Calculated properties

According to r2SCAN, chlorine at an interstitial site (Cl(i)) in hexagonal La2O3 (remark: the guest may have taken a host atom's site; this charge state isn't settled) has a net atomic charge of Cl from Bader analysis, defect charge state +2 of -0.76 e and a net atomic charge of Cl from Bader analysis, defect charge state 0 of -0.77 e.

At the r2SCAN-D4//ωB97X-D3(BJ) level, the gas-phase dissociative ionization e⁻ + BMe2(NCO) → BMe2⁺ + NCO + 2 e⁻ (remark: not checked against measurements) shows a thermodynamic threshold energy at 0 K of 11.74 eV.

At the r2SCAN level, MoSi2 in I4/mmm (C11b-type structure, tensile axis [111], uniaxial stress state) (remark: past the first instability in r2SCAN) shows an elastic strain energy per atom under a tensile strain of 12.5% of 233.9 meV per atom, an elastic strain energy per atom under a tensile strain of 15% of 312.0 meV per atom, an elastic strain energy per atom under a tensile strain of 16.3% of 353.0 meV per atom, an elastic strain energy per atom under a tensile strain of 16.9% of 373.2 meV per atom, an elastic strain energy per atom under a tensile strain of 17.5% of 392.0 meV per atom and an elastic strain energy per atom under a tensile strain of 18.1% of 411.6 meV per atom.

According to r2SCAN, an O atom (bonded to 2 In, 1 Ga and 1 Zn; 3.61 Å from the defect) at interstitial H (charge +1; as a hydroxyl; nearest metals Zn at 2.4 Å, In at 2.4 Å, In at 2.7 Å, In at 2.8 Å and In at 3.0 Å) in amorphous oxide with a metal composition of In:Ga:Zn = 4:2:3 (remark: such values missed their lab check; a learned potential made the glass) has a ¹⁷O C_Q of 2.51 MHz and an EFG asymmetry parameter η of 0.61.

At the CCSD(T)//PBE0-D3(BJ) level, the gas-phase reaction RhI3 + NH3 → RhI2(NH2) + HI (remark: not checked against measurements; the saddle lies below the separated products; the barrier from the reactants' complex may be much higher) shows a ΔH^‡ at 298 K for one step, referenced to isolated reactants of 58.2 kJ mol⁻¹.

According to ωB97M-V//ωB97X-D3(BJ), the gas-phase dissociation InH(NH3)⁺ → InH⁺ + NH3 (remark: not checked against measurements) has a reaction energy for dissociation at 0 K of 1.46 eV.

According to r2SCAN, a vacancy of O next to interstitial H in HfZrO4 in Pc (polar orthorhombic phase, Hf and Zr in alternate (001) planes, charge -1, at a 4-fold site of O, C1 symmetry, local vibrational mode: the highest of 2) has a deuterium isotopic shift Δν in the harmonic approximation (D substituted for the defect H) of -460.1 1/cm and a harmonic H/D frequency ratio with the defect's H replaced by D of 1.405.

At the r2SCAN+rVV10 level, a free-standing (001) film of 12 cation layers cut from polar orthorhombic (Pca21) HfO2 (polar axis c, with 1 × (F⁻ added on the positive face and O replaced by F on the negative face) per 26 Å² cell) (remark: not checked against measurements) shows an average Bader charge on the cations of cation plane 7, counting from the surface with positive polarization charge of 2.66 e, an average Bader charge on the cations of cation plane 8, counting from the surface with positive polarization charge of 2.66 e, an average Bader charge on the cations of cation plane 9, counting from the surface with positive polarization charge of 2.66 e, an average Bader charge on the cations of cation plane 10, counting from the surface with positive polarization charge of 2.66 e, an average Bader charge on the cations of cation plane 11, counting from the surface with positive polarization charge of 2.66 e and an average Bader charge on the cations of cation plane 12, counting from the surface with positive polarization charge of 2.64 e.

At the rev-vdW-DF2//r2SCAN+rVV10 level, the reaction In* + 3 HCl(g) + THF(g) → In vacancy holding 3 H + InCl3(THF)(g) at a top In atom (originally bonded to 5 O) on bare bixbyite In2O3(111) (1.78 nm² cell) (remark: not checked against measurements; the last uptake includes an O atom's return to its site) shows a ΔE_overall per atom removed of -2.28 eV.

According to B2GP-PLYP-D3(BJ)//ωB97X-D3(BJ), the gas-phase dissociative electron attachment e⁻ + InMe(NHMe) → In(NHMe) + CH3⁻ (remark: not checked against measurements) has a thermodynamic threshold energy at 0 K of 0.77 eV.

According to RPBE//rev-vdW-DF2, Ta(NH2)I adsorbed on N-terminated ε-TaN(10-11) (remark: the same calculation in rev-vdW-DF2 missed its lab check) has a ΔE_f [Ta(s), HI(g), NH3(g), H2(g) reference] of -2.43 eV.

According to ωB97M-V//r2SCAN+rVV10, the reaction NH2* + AcOH → OAc* + NH3 (AcOH = acetic acid) on non-crystalline Si3N4 with 4.3 surface NH2 and 4.3 surface NH per square nanometer (1.16 nm² surface unit cell) (remark: r2SCAN+rVV10 missed its lab check on barriers; an unconfirmed saddle; its edge-sharing tetrahedra may be unusually reactive; one patch of a glass that a learned potential made; the slab has a lower form) has a surface reaction barrier starting from the adsorbed state of 0.78 eV and a ΔE_TS (vs. separated reactants) of -0.16 eV.

According to r2SCAN+rVV10, a ferroelectric Pca2_1 Hf0.5Zr0.5O2(001) film sandwiched between W(110) electrodes under short-circuit conditions (8 cation planes thick, ordered alloy, bcc W strained to fit the film, abrupt single-domain model, polarization counted from cubic fluorite, with 1/2 O added and 1/2 H added for each outermost cation at its top interface, polarized away from the top interface, planes counted from the interface that the polarization points away from) (remark: not checked against measurements) has a cation–anion polar displacement along the film normal in cation plane 1 of 0.31 Å, a cation–anion polar displacement along the film normal in cation plane 2 of 0.30 Å, a cation–anion polar displacement along the film normal in cation plane 3 of 0.31 Å, a cation–anion polar displacement along the film normal in cation plane 4 of 0.31 Å, a cation–anion polar displacement along the film normal in cation plane 5 of 0.31 Å and a cation–anion polar displacement along the film normal in cation plane 6 of 0.31 Å.

At the PBEsol level, diffusion of the Si vacancy in bulk CoSi2 (remark: the same calculation in r2SCAN missed its lab check) shows a migration energy barrier of 1.73 eV.

According to ωB97M-V/C-PCM//B3LYP-D4, the breaking of the Si-N bond in a cluster model of SiCN, Si(CH3)3-NHSiH3, on reaction with HF in the aqueous phase (microsolvated by 3 extra waters, 1 mol/L etchant, associative route) (remark: this method missed its lab check; the change with temperature is unreliable; ωB97M-V's Si-N barriers are far below those from measured etch rates) has a log10 of the pseudo-first-order Eyring rate constant per bond in s⁻¹ at 80 °C and 1 mol/L etchant of 2.0.

According to harmonic transition-state theory on optB88-vdW//rev-vdW-DF2, the reaction Mo(Cp)* + O* → Mo* + cyclo[CH(O)CHCHCHCH]* on Mo(111) (remark: the same calculation in rev-vdW-DF2 missed its lab check on barriers; a lower path, on which other bonds change too, may exist; only an estimate, as no saddle converged) has a log10 of the forward rate constant in site⁻¹ s⁻¹ at 200 °C and unit coverages of -21.9, a log10 of the forward rate constant in site⁻¹ s⁻¹ at 300 °C and unit coverages of -15.9, a log10 of the forward rate constant in site⁻¹ s⁻¹ at 400 °C and unit coverages of -11.6 and a log10 of the reverse reaction rate per site in s⁻¹ at unit coverages and 300 °C of 2.0.

According to scalar-relativistic r2SCAN, an isolated neutral As–Sb atom pair (lowest-energy electronic solution found, head-on encounter, energy as E_CM) (remark: not checked against measurements) has a r_min at 1 eV of 1.845 Å, a r_min at 3 eV of 1.776 Å, a r_min at 10 eV of 1.627 Å, a r_min at 30 eV of 1.417 Å, a r_min at 100 eV of 1.142 Å and a r_min at 300 eV of 0.904 Å.

At the PBE0-D3(BJ)//ωB97X-D3(BJ) level, the process e⁻ + Fe(CO)4(OH2) → Fe(CO)4⁻ + H2O (DEA, gas phase) (remark: not checked against measurements; the double hybrid and the other functionals disagree) shows a thermodynamic threshold energy at 0 K of -1.90 eV.

According to RPBE ΔSCF on r2SCAN+rVV10 geometries, an S atom (bonded to 2 H, and to Ti of the surface) of intact adsorbed H2S on bare TiN(100) (coverage 0.86 per nm²) (remark: not checked against measurements) has a ΔE_B(S 2p3/2) relative to S bound to 2 H in H2S(g), with the adsorbate-free work function φ added to the Fermi-referenced E_B of -3.05 eV.

At the LDA level, boron-doped zinc blende AlN, 16.7 at.% on the cation sublattice (stress-free, Al40B8N48 SQS supercell, one configuration) (remark: not checked against measurements) shows an energy above the wurtzite phase of 20.8 meV per formula unit.

According to r2SCAN+rVV10, initially unpassivated ruthenium (0001) surface with hydrogen adsorbed to an areal density of 15.9 atoms/nm² (surface unit cell of 0.76 nm²) (remark: from a provisional projection) has a bond-averaged H–Ru ICOHP for added H with 3-fold Ru coordination in an fcc hollow of -1.60 eV and an average ICOBI(H–Ru) (added H at fcc site, bound to 3 Ru) of 0.23.

According to r2SCAN with HSE06 band edges, cobalt at an interstitial site (Co(i)) in ZnSe (dopant-favourable growth limit, μ_Co − μ_Co(elemental) = 0 eV) (remark: a lower state may be missing; not checked against measurements) has a defect formation energy at the valence band maximum (q = +2) of 0.10 eV, a defect formation energy at the valence band maximum (q = +1) of 0.51 eV, a defect formation energy at the valence band maximum (q = -1) of 5.79 eV and a formation energy with the Fermi level at midgap of 1.72 eV.

At the r2SCAN+rVV10 level, a top Ti atom (originally bonded to 4 O and 2 F) carrying 2 Cl (the surface has 2 F fewer) on anatase TiO2(101) after fluorination to 10.3 F nm⁻² (surface unit cell of 1.16 nm²) (remark: a state may be metastable) shows a Bader net atomic charge (NAC) of Ti of 2.26 e, a total net charge on the ligands (Bader) of -1.04 e, an outward displacement of the Ti atom of 0.08 Å, a minimum Ti-surface bond length of 1.93 Å and a number of remaining Ti–surface bonds of 4.

At the harmonic transition-state theory on rev-vdW-DF2 level, the Cl dissociation step SiCl2N(C(CH3)(NCH(CH3)2))(CH(CH3)2)(ad) → SiClN(C(CH3)(NCH(CH3)2))(CH(CH3)2)(ad) + Cl(ad) on the Ni/Si-terminated NiSi(111) slab (remark: this method missed its lab check on barriers; the surface itself rearranges; the barrier may be too low, as DFT didn't follow the whole path) shows a log10 of the reverse reaction rate per site in s⁻¹ at unit coverages and 300 °C of 3.4.

At the r2SCAN+rVV10 level, the etch step (*Si)2(*SiF)GeF → the surface without it + GeF2(g) (GeF2 leaving, with its neighbour's F) on Si0.5Ge0.5(100)-(2×1), with one F on each dimer atom (at a site where one Ge atom starts bonded to F at 1.74, Si at 2.40, Si at 2.41, Si at 2.46 Å, 1.22 nm² cell) (remark: one random arrangement of the alloy; the saddle covers only part of the step) shows a ZPE correction to the activation energy of -0.05 eV.

According to rev-vdW-DF2, SiFI(ads) on NiSi2(111) with Si termination (remark: some starts fell apart, so it may be short-lived) has a shortest bond from adsorbate Si to surface Si of 2.43 Å, an adsorbate F–Si bond length of 1.62 Å and an adsorbate Si–I bond length of 2.54 Å.

According to B3LYP-D4/C-PCM, the first transition state in the aqueous cleavage of the Si-H bond of SiHF2-H by HF (3 further explicit waters, etchant at 1 mol/L, associative path; at this point: Si-F forms and 2 H transfers) has a r(Si–H_leaving) of 1.463 Å, an imaginary frequency magnitude of 100 1/cm, a silicon–fluorine separation along the forming bond of 2.461 Å and a ∠(forming bond, bond to LG) of 75 degrees.

According to transition-state theory on HSE06-D3(BJ)//r2SCAN+rVV10, the reaction OH* + HexSH → C6H13S* + H2O (HexSH = hexanethiol) on methylated amorphous SiO2 (a model of SiOCH), with 2.8 Si-CH3 and 1.4 OH per nm² (1.45 nm² cell, gas at 10 Pa) (remark: r2SCAN+rVV10 missed its lab check on sticking probabilities; one patch of a glass that a learned potential made; the slab may have a lower form) has an Arrhenius E_a of the reaction from the adsorbed state at 250 °C of 1.70 eV, a common logarithm of the forward reaction rate coefficient (per second, from the adsorbed state) at 250 °C of -4.5, a log10(k_rev/s⁻¹) at 250 °C of 2.3 and a log10 of the reactive sticking coefficient at 250 °C of -13.8.

At the r2SCAN+rVV10 + transition-state theory with a kT/h prefactor level, a threefold-coordinated Ga atom with one dangling bond and three N neighbours, near the interface between SiO2 and the polar faces of GaN (0.7 Å into the GaN from interface 1, the Ga face, (0001), of GaN against SiO2, total charge 0, reaction: Ga-H + H′2 → Ga-H′ + HH′) (remark: one path at one site in one model; an end point may not be fully relaxed; more than one step, with one saddle converged; not checked against measurements) shows a log10 of the ZPE-corrected forward rate constant in s⁻¹ at 125 °C of 4.7 and a log10 of the ZPE-corrected forward rate constant in s⁻¹ at 400 °C of 8.3.

At the HSE06-D3//r2SCAN+rVV10 level, Ru(EtCp)2 adsorbed on a free monolayer of WSe2 (coverage 0.66 per nm², intact) (remark: not checked against measurements) shows an adsorption energy, negative when adsorption is favourable of -1.07 eV.

According to LAK, Nb5Pd4P4 in I4/m (r2SCAN-optimized geometry) has an a-axis ρ₀λ figure of merit in the constant-mean-free-path approximation of 24.2 ×10⁻¹⁶ Ω m², a resistivity–mean free path product for transport along c, constant-λ approximation of 22.3 ×10⁻¹⁶ Ω m² and a resistivity-mean free path product ρλ in the constant-λ approximation (from the orientationally averaged conductivity) of 23.5 ×10⁻¹⁶ Ω m².

According to PBEsol on r2SCAN geometries, glide on (110) with slip vector 1/2[1-10] in HfN in Fm-3m (remark: not checked against measurements) has a γ_us (normal relaxation only) of 1465 mJ/m².